First-principles data

[r2SCAN+rVV10] Si(001)-(2×1) slab with the remaining surface sites passivated by hydrogen, band of the antisymmetric deformation of SiH3 bonded to Ge (2 modes per cell) at the reacting site after the step SiH3CH3(g) → SiH3* + CH3* (at neighbouring atoms of two dimers in one row (bare Ge and bare Ge)), slab model with a cell area of 2.4 nm² (remark: the product may have lower forms): lower end of the band's harmonic frequency range = 938 1/cm, harmonic wave number of the uppermost mode in the band = 945 1/cm